ordered Cd$_{0.8}$Zn$_{0.2}$S$_{0.6}$Se$_{0.4}$ (Cm, no. 8), (010) slab, 8.2 Å film / r2SCAN / EA 4.07 eV
FePd$_3$ (R-3m, no. 166), (11-20) slab, 8.2 Å film / MS-PBEl / density of states within about 0.2 eV of the Fermi energy 0.847 states/eV per atom / DOS spin polarization near E$_F$ -44.32 % / largest local spin magnetic moment μ$_{spin}$ 3.315 Bohr magnetons
ordered Cd$_{0.5}$Hg$_{0.5}$S$_{0.5}$Se$_{0.5}$ (P3m1, no. 156), (11-20) slab, 8.5 Å film / PBEsol / valence band maximum below the vacuum level 5.75 eV
Si$_2$Ta (P3$_1$12, no. 151), niobium-on-silicon substitution (Nb$_{Si}$), 1 in 18 / HSE06 / density of states within about 0.4 eV of the Fermi energy 0.267 states/eV per atom
Hf2Nb2VC5 (R-3m), Ta substituting for Nb, 1 in 8 / r2SCAN+D3(BJ) (remark: doubtful: the cells may differ in a second way, such as a distortion that only some of them made, so their differences needn't come from the stated change) / density of states within about 0.4 eV of the Fermi energy 0.263 states/eV per atom
In$_2$Pd$_8$Zn, slab cut parallel to the (110) plane, about 12 Å thick (on the ordered crystal's own axes), with Tl for the outermost In / HISS / work function Φ 4.40 eV
AgMnSe$_2$ (R3m, no. 160), (11-20) slab, 5.5 Å film / PBEsol (remark: not the ground state) / mean nearest-neighbour (NN) spacing 2.465 angstrom / film thickness (nucleus to nucleus) 3.933 angstrom / shortest interatomic distance d$_{min}$ 2.423 angstrom
W3ReS4Se4 (#25), Te atom occupying a Se lattice site (Te_{Se}) (site 2 of 2), 1 in 8 / optB88-vdW / density of states within about 0.4 eV of the Fermi energy 0.234 states/eV per atom / total magnetic moment per cell 0.001 Bohr magnetons / largest local spin magnetic moment μ$_{spin}$ 0.002 Bohr magnetons
MoNb$_3$W$_2$ (P4mm, no. 99) / BEEF-vdW / density of states within about 0.2 eV of the Fermi energy 0.649 states/eV per atom
O$_3$VZn (P-1, no. 2) / PBEsol / K$_0$ 58 GPa
CaGaPdZn (R3m, no. 160) / HSE06 / density of states within about 0.2 eV of the Fermi energy 0.393 states/eV per atom / average v$_F$ 7.341 10⁵ m/s
GeS$_5$Sc$_5$, slab cut parallel to the (100) plane, about 11 Å thick (on the ordered crystal's own axes), with Y for the outermost Sc / HSE06 / theoretical E$_{gap}$ 0.00 eV
Be3ZnO4 (I-42m), (100) surface, 8.0 Å film / MACE-MPA-0 (machine-learned potential) / specific surface energy 2.67 J m-2
wurtzite OZn (P6$_3$mc, no. 186), tin-on-zinc substitution (Sn$_{Zn}$), 1 in 18 / r2SCAN / cell parameter a 3.251 angstrom / c lattice constant 5.298 angstrom / average distance from the impurity site to the 4 nearest atoms 2.180 angstrom / relative change in volume per atom 2.673 %
ordered Hf$_{0.5}$Ti$_{0.5}$NiGe$_2$ (P4mm, no. 99), neutral antisite nickel on the hafnium sublattice (Ni$_{Hf}$), 32-atom cell, from the pure elements / HSE06 (remark: doubtful: it includes the strain energy of another functional's geometry) / formation enthalpy 2.56 eV
AsPtSr (P-6m2, no. 187), (11-20) slab, 4.3 Å film / HSEsol (remark: doubtful: it includes the strain energy of another functional's geometry) / specific surface energy 0.90 J m-2
AsCoNdO (P4/nmm, no. 129), (101) slab, 3.5 Å film / PBEsol (remark: doubtful: the run may have ended in a false, metastable or unconverged electronic or spin state) / DOS spin polarization near E$_F$ 81.23 %
Zn3Ga2Se6 (R3), S substituting for Se (site 1 of 4), 1 in 18 / r2SCAN / substitution energy E$_{sub}$ -0.27 eV
ordered HfAs$_{0.5}$P$_{0.5}$ (R-3m, no. 166), (10-10) slab, 6.4 Å film / HSE06 / density of states within about 0.2 eV of the Fermi energy 0.421 states/eV per atom
ordered Cd$_{0.8}$Hg$_{0.2}$Se$_{0.2}$Te$_{0.8}$ (Imm2, no. 44) / Stillinger-Weber (force field) / K$_0$ 44 GPa
ordered Ta$_{1.5}$Nb$_{1.5}$WC$_2$ (P3m1, no. 156), lead-on-tantalum substitution (Pb$_{Ta}$) (site 2 of 3), 1 in 12 / SCAN+rVV10 (remark: doubtful: it includes the strain energy of another functional's geometry) / substitution energy E$_{sub}$ 4.22 eV
Ca3PBr3 (Pm-3m) / LAK / effective mass of electrons 0.45 m0
AgBa$_4$MgSn$_4$ (Cm, no. 8) / PBEsol / average distance d$_{avg}$ from Ag to the 10 nearest atoms 3.373 angstrom / average distance d$_{avg}$ from Mg to the 10 nearest atoms 3.404 angstrom
F$_4$OV$_2$ (P-1, no. 2), neutral oxygen self-interstitial (O$_{i}$), 28-atom cell / HSE06 / theoretical widest gap in the density of states around E$_F$ 1.951 eV / theoretical energy separation between the highest filled and lowest empty states 1.951 eV / total magnetic moment per cell 14 Bohr magnetons / largest local spin magnetic moment μ$_{spin}$ 1.654 Bohr magnetons
CoNi$_4$ (I4/m, no. 87), (110) slab, 3.9 Å film / TM / work function Φ 4.38 eV
Ba$_4$Ca$_5$Sr$_4$ (I4/m, no. 87), (100) slab, 14.8 Å film / HSE06 (remark: doubtful: it includes the strain energy of another functional's geometry) / specific surface energy 0.35 J m-2
KS$_2$Sc (R-3m, no. 166), (11-20) slab, 3.8 Å film / r2SCAN / EA 2.37 eV
HfSnO4 (P2/c), (010) surface, 11.5 Å film / r2SCAN / EA 3.97 eV
PtVMoSe6 (Cm), sheet, 1 layer / HSE06 / density of states within about 0.2 eV of the Fermi energy 0.231 states/eV per atom
ordered In$_{0.625}$Ga$_{0.125}$Al$_{0.25}$As (Amm2, no. 38) / PBEsol / energy relative to the composition-weighted average of In$_3$AlAs$_4$ and Ga$_3$AlAs$_4$ in their I-42m forms 9.800 meV atom⁻¹
perovskite NdO$_3$Sc / MACE-MPA-0 (machine-learned potential) / heat of formation -3.64 eV per atom
Sc2Ti2CBi2 (I4/mmm), (001) surface, 22.3 Å film / mBEEF / density of states within about 0.2 eV of the Fermi energy 0.705 states/eV per atom